Calculated properties

[SCAN] TaWO4 (Pmmm) (remark: doubtful: the average over energy may be far from the value at the Fermi level itself, and can even change the other way): electronic DOS in a window of about ±0.4 eV centered on the Fermi energy = 0.364 states/eV per atom
[LDA (VWN)] HfW₄NbC₆ (P3m1, no. 156): electronic DOS in a window of about ±0.4 eV centered on the Fermi energy = 0.430 states/eV per atom
[RPBE] Mo₂C (Fd3̄m, no. 227): electronic DOS in a window of about ±0.4 eV centered on the Fermi energy = 0.571 states/eV per atom
[DFT-LDA] Pb2Si6C7Ge (P3m1): electronic DOS in a window of about ±0.4 eV centered on the Fermi energy = 0.133 states/eV per atom